DFT results

hybrid DFT (HSE06) predicts that interstitial Ir in diamond cubic Si [Fd-3m] (net spin 1 μB at charge 0 and 0 μB at charge -1) (remark: such barriers missed their lab check, and real ones can be far lower) has a classical thermal barrier for electron capture from the 1D configuration-coordinate model, starting charge state 0 of 0.28 eV, a Marcus barrier for electron capture in charge state 0 of 0.13 eV and an activation barrier for capture of a hole at charge -1, Marcus model of 0.25 eV.

hybrid DFT (HSE06) gives gallium on the nitrogen site in alpha-gallium(III) nitride (overall spin moment 2 μB when the defect charge is +2, 3 μB when it is +1) (remark: the carrier changes its orbital on the way; from an extrapolated curve; such barriers missed their lab check, and real ones can be far lower) a classical hole capture barrier at charge +1 from the configuration coordinate diagram of 0.14 eV.

DFT (r2SCAN) gives a nitrogen atom occupying an oxygen lattice site in β-gallium(III) oxide [C2/m] (oxygen site having 3 gallium neighbours, mean distance 1.91 Å, excess of spin-up over spin-down worth 0 μB at charge +3 and 1 μB at charge +2, charge +3 relaxed to a metastable form) (remark: one charge is never the lowest (negative U); a lower electronic state was found; one charge would lose its carrier to a band; from an extrapolated curve; such barriers missed their lab check, and real ones can be far lower) a classical thermal barrier for electron capture from the 1D configuration-coordinate model, starting charge state +3 of 0.70 eV and a Marcus barrier for electron capture in charge state +3 of 0.96 eV.

hybrid DFT (HSE06) gives a complex of hydrogen at an interstitial site and zinc on the gallium site in IGZO [P2/m] (no cation disorder, net spin moment per supercell 1 μB in charge state +1 and 0 μB in charge state 0) (remark: such barriers missed their lab check, and real ones can be far lower) a classical thermal barrier for electron capture from the 1D configuration-coordinate model, starting charge state +1 of 0.63 eV.

HISS predicts that Cd on Si's site in alpha-quartz SiO2 [P3221] (net spin 1 μB at charge +1 and 0 μB at charge 0) (remark: it has rearranged away from the named sites; the same atoms are lower as another defect; from an extrapolated curve; such barriers missed their lab check, and real ones can be far lower) has a classical hole capture barrier at charge 0 from the configuration coordinate diagram of 0.06 eV.

hybrid DFT (HSE06) predicts that a complex of hydrogen at an interstitial site and hydrogen at an interstitial site in baddeleyite-type hafnia (overall spin moment 0 μB when the defect charge is +2, 1 μB when it is +1) (remark: one charge is never the lowest (negative U); the pair isn't bound at some charges; from an extrapolated curve; such barriers missed their lab check, and real ones can be far lower) has a classical thermal barrier for electron capture from the 1D configuration-coordinate model, starting charge state +2 of 0.03 eV and a Marcus barrier for electron capture in charge state +2 of 0.06 eV.

DFT (r2SCAN) predicts that an antimony atom occupying a nitrogen lattice site in beta-silicon nitride [P6$_{3}$/m] (nitrogen site having 3 silicon neighbours, mean distance 1.74 Å, excess of spin-up over spin-down worth 1 μB at charge -1 and 0 μB at charge -2, charge -2 relaxed to a metastable form) (remark: it has rearranged away from the named sites; one charge is never the lowest (negative U); from an extrapolated curve; such barriers missed their lab check, and real ones can be far lower) has a classical hole capture barrier at charge -2 from the configuration coordinate diagram of 1.13 eV.

hybrid DFT (HSE06) predicts that a beryllium atom occupying an indium lattice site in cubic indium(III) oxide (In site with O coordination number 6 and average bond distance 2.19 Å, supercell moment 2 μB for charge +1, 1 μB for charge 0) (remark: the same atoms are lower as another defect; the carrier changes its orbital on the way; the host also self-traps holes; from an extrapolated curve; such barriers missed their lab check, and real ones can be far lower) has a classical hole capture barrier at charge 0 from the configuration coordinate diagram of 0.00 eV and an activation barrier for capture of a hole at charge 0, Marcus model of 0.01 eV.

DFT (r2SCAN) predicts that a zinc atom occupying an aluminum lattice site in wurtzite aluminum nitride (overall spin moment 2 μB when the defect charge is +1, 1 μB when it is 0) (remark: one charge would lose its carrier to a band; such barriers missed their lab check, and real ones can be far lower) has a classical hole capture barrier at charge 0 from the configuration coordinate diagram of 0.18 eV.

DD-r²SCAN predicts that gold at an interstitial site in 4H-silicon carbide (total magnetization (μB): 1 for q = 0, 0 for q = -1, metastable minimum for q = 0) (remark: one charge is never the lowest (negative U); such barriers missed their lab check, and real ones can be far lower) has a classical thermal barrier for electron capture from the 1D configuration-coordinate model, starting charge state 0 of 0.34 eV, a Marcus barrier for electron capture in charge state 0 of 0.23 eV and an activation barrier for capture of a hole at charge -1, Marcus model of 1.86 eV.

hybrid DFT (HSE06) gives a tellurium atom occupying an oxygen lattice site in monoclinic zirconium dioxide [P2$_{1}$/c] (O site with Zr coordination number 4 and average bond distance 2.21 Å, supercell moment 0 μB for charge +4, 1 μB for charge +3) (remark: it has rearranged away from the named sites; one charge is never the lowest (negative U); an unsure charge correction; from an extrapolated curve; such barriers missed their lab check, and real ones can be far lower) a classical thermal barrier for electron capture from the 1D configuration-coordinate model, starting charge state +4 of 0.24 eV.

DFT (r2SCAN) gives a silver atom occupying a titanium lattice site in rutile (titania) (overall spin moment 1 μB when the defect charge is -2, 0 μB when it is -3) (remark: depends on the cell's size; the host also self-traps holes; from an extrapolated curve; such barriers missed their lab check, and real ones can be far lower) a classical hole capture barrier at charge -3 from the configuration coordinate diagram of 0.14 eV.

DD-r²SCAN predicts that Al on Si's site in HfSiO4 [I41/amd] (net spin 2 μB at charge +1 and 1 μB at charge 0) (remark: the same atoms are lower as another defect; the carrier changes its orbital on the way; from an extrapolated curve; such barriers missed their lab check, and real ones can be far lower) has a classical hole capture barrier at charge 0 from the configuration coordinate diagram of 0.02 eV and an activation barrier for capture of a hole at charge 0, Marcus model of 0.02 eV.

DFT (r2SCAN) predicts that a nickel atom occupying a silicon lattice site in zinc-blende SiGe (alloy with ordered site occupancy, spin-only moment 1 μ_B at charge state -1, 2 μ_B at charge state -2) (remark: the spin is unsure; the carrier changes its orbital on the way; such barriers missed their lab check, and real ones can be far lower) has a classical thermal barrier for electron capture from the 1D configuration-coordinate model, starting charge state -1 of 0.01 eV and a Marcus barrier for electron capture in charge state -1 of 0.02 eV.

DFT (r2SCAN) predicts that substitutional silver in alpha-germanium (overall spin moment 0 μB when the defect charge is +1, 1 μB when it is 0) (remark: the spin is unsure; the carrier changes its orbital on the way; depends on the cell's size; from an extrapolated curve; such barriers missed their lab check, and real ones can be far lower) has a classical thermal barrier for electron capture from the 1D configuration-coordinate model, starting charge state +1 of 1.54 eV and a classical hole capture barrier at charge 0 from the configuration coordinate diagram of 0.00 eV.

DD-r²SCAN gives a rhodium atom occupying an aluminum lattice site in alpha-aluminum oxide (overall spin moment 1 μB when the defect charge is +1, 0 μB when it is 0) (remark: such barriers missed their lab check, and real ones can be far lower) a classical hole capture barrier at charge 0 from the configuration coordinate diagram of 0.55 eV and an activation barrier for capture of a hole at charge 0, Marcus model of 0.51 eV.